Calculated properties

Q: What does vdW-DF-C09 give for a neutral B vacancy (site 1 of 3) in monoclinic AlB3N4 (space group Pm, monoclinic) (pure-element reservoirs, 32-atom supercell) (remark: doubtful: it includes the strain energy of another functional's geometry)?
A: The defect formation energy is 7.40 eV.

Task: estimate the MACE-MPA-0 (machine-learned potential) result for a neutral Nb vacancy in hexagonal niobium tungsten selenide NbWSe4 (space group P-6m2, hexagonal) (pure-element reservoirs, 54-atom supercell) (remark: doubtful: it includes the strain energy of another functional's geometry).
Answer: defect formation energy 4.19 eV

Q: What does SevenNet-l3i5+D3(BJ) (machine-learned potential) give for a neutral Bi vacancy (site 2 of 3) in alpha-Bi2SeO5 (space group Aem2, orthorhombic) (pure-element reservoirs, 32-atom supercell)?
A: The defect formation energy is 5.87 eV.

Task: estimate the vdW-DF-C09 result for neutral antisite S on the Te sublattice in trigonal ordered PtS1.5Te0.5 (space group P3m1, trigonal) (pure-element reservoirs, 24-atom supercell) (remark: doubtful: it includes the strain energy of another functional's geometry).
Answer: defect formation energy -0.81 eV

Q: What does PBE give for a neutral In vacancy in Nb6InSn (space group Pm-3) (32-atom cell, from the pure elements)?
A: The defect formation energy is 3.43 eV.

Q: What does r2SCAN give for a neutral O vacancy (site 4 of 4) in rhombohedral magnesium zinc oxide MgZn2O3 (space group R3, rhombohedral) (pure-element reservoirs, 24-atom supercell)?
A: The defect formation energy is 4.27 eV.

Q: What does PET-OMAD-S (machine-learned potential) give for a neutral Sc vacancy (site 2 of 3) in trigonal yttrium scandium nitride YSc5N6 (space group P-3m1, trigonal) (pure-element reservoirs, 36-atom supercell)?
A: The defect formation energy is 9.68 eV.

Task: estimate the LDA result for neutral antisite Sb on the Te sublattice (next to 3 Ge and 3 Sb) in a sheet of GST-124 (pure-element reservoirs, 28-atom supercell) (remark: doubtful: it includes the strain energy of another functional's geometry).
Answer: defect formation energy 0.53 eV

Q: What does r2SCAN give for a neutral Sn-on-Ge antisite (site 2 of 4) in SnGe4 (space group C2/m) (30-atom cell, Ge-rich)?
A: The defect formation energy is -0.06 eV.

Task: estimate the LDA result for a neutral Nb-on-Hf antisite in HfTaNb2N4 (space group Pmm2) (32-atom cell, from the pure elements) (remark: doubtful).
Answer: defect formation energy 1.21 eV

Task: estimate the rSCAN result for a neutral native B interstitial in orthorhombic boron nitride (space group Cmc2_1, orthorhombic) (+1% biaxial (11-20) strain, 32-atom supercell, N-rich conditions) (remark: doubtful: it includes the strain energy of another functional's geometry).
Answer: defect formation energy 14.12 eV

Task: estimate the SevenNet-l3i5 (machine-learned potential) result for a neutral O interstitial defect in rhombohedral indium aluminum phosphide In5Al2P7 (space group R3m, rhombohedral) (pure-element reservoirs, 42-atom supercell).
Answer: defect formation energy -2.25 eV

Task: estimate the PBEsol result for a neutral N vacancy in trigonal Nb2CN (space group P-3m1, trigonal) (36-atom supercell at +2% equibiaxial strain parallel to (0001), pure elements as reservoirs).
Answer: defect formation energy 2.12 eV

Task: estimate the PET-OMat-S (machine-learned potential) result for a neutral Ni vacancy in trigonal cobalt nickel silicide Co2NiSi6 (space group P-3m1, trigonal) (pure-element reservoirs, 36-atom supercell).
Answer: defect formation energy 2.44 eV

Task: estimate the PBE+D3(BJ) result for a neutral Sn vacancy (site 5 of 5) in monoclinic magnesium tin oxide MgSn5O6 (space group Cm, monoclinic) (pure-element reservoirs, 36-atom supercell).
Answer: defect formation energy 2.61 eV

Task: estimate the LDA result for a neutral Mo vacancy in molybdenite (molybdenum(IV) sulfide) (space group P6_3/mmc, hexagonal) (24-atom supercell, S-rich conditions) (remark: doubtful: it includes the strain energy of another functional's geometry).
Answer: defect formation energy 3.35 eV